{"compound": "Zn3Ni4Si", "space_group": "No. 229", "method": "DFT (r2SCAN)", "net moment [μB/atom]": 0.00}
{"compound": "Zr3Se", "space_group": "No. 86", "method": "DFT (r2SCAN)", "net moment [μB/atom]": 0.00}
{"compound": "Sc2Ba2O5", "space_group": "No. 12", "method": "DFT (r2SCAN)", "net moment [μB/atom]": 0.00}
{"compound": "Pr3Ag4Sn4", "space_group": "Immm", "method": "DFT (r2SCAN)", "remark": "4f moments left out", "net moment [μB/atom]": 0.00}
{"compound": "InTc2Ti3", "space_group": "No. 123", "method": "DFT (r2SCAN)", "net moment [μB/atom]": 0.00}
{"compound": "Nb10Sr22O47", "space_group": "No. 1", "method": "DFT (r2SCAN)", "net moment [μB/atom]": 0.00}
{"compound": "Ba3Cr2MoO9", "space_group": "P63/mmc", "method": "DFT (r2SCAN)", "net moment [μB/atom]": 0.00}
{"compound": "Sm8Pd7BiSb16", "space_group": "I-4m2", "method": "DFT (r2SCAN)", "remark": "4f moments left out", "net moment [μB/atom]": 0.00}
{"compound": "AlSc5", "space_group": "No. 63", "method": "DFT (r2SCAN)", "remark": "the magnetic order is undecided", "net moment [μB/atom]": 0.46}
{"compound": "RhFe64Si63", "space_group": "No. 221", "method": "DFT (r2SCAN)", "net moment [μB/atom]": 0.00}
{"compound": "GaNi9Ca2", "space_group": "No. 65", "method": "DFT (r2SCAN)", "remark": "the magnetic order is undecided", "net moment [μB/atom]": 0.27}
{"compound": "Ta11RuN12", "space_group": "No. 155", "method": "DFT (r2SCAN)", "remark": "the magnetic order is undecided", "net moment [μB/atom]": 0.00}